Formula & System & Functional & Average AIM (Bader) charge of Lu [e] & Average AIM (Bader) charge of Zr [e] & Average AIM (Bader) charge of O [e] \\
\hline
P21/c ZrO$_{2}$ with 6.25% of the cations replaced by Lu, charge-balanced by O vacancies at 1.56% site concentration & clamped to the polar phase's (111) plane at +2% biaxial strain, in its own lowest orientation, one quasi-random Zr30Lu2O63 cell & r2SCAN+rVV10 & 2.20 & 2.68 & -1.34 \\